Simulation summary

C4H7N3O2S in P2/c by r2SCAN+rVV10 -> electron mass (along b) 6.0 m_e, electron mass (at 9° from [101]) 14 m_e, electron mass (at 23° from a) 15 m_e
Cs$_3$LaTb$_2$Te$_6$ in #12 by HSE06 (remark: 4f levels left out) -> calculated least direct gap 2.52 eV, calculated band gap with spin-orbit coupling 1.72 eV, calculated least direct gap with spin-orbit coupling 2.40 eV
AgSbSe$_2$ in #15 by r2SCAN+rVV10 -> formation energy -0.23 eV per atom; vs experimental value: AgSbSe2 (Fm-3m): formation enthalpy -91 kJ/mol (298 K, EMF)
Ag8Zn2In in C2/m by r²SCAN -> unscreened plasma energy of free electrons 7.90 eV, least unscreened plasma energy over polarisations 7.44 eV, plasmonic quality −ε1/ε2 at 633 nm 2.9, sunlight absorbed by an opaque piece 15 %, daylight through a 10 nm film 40 %, width of hyperbolic range 0.00 eV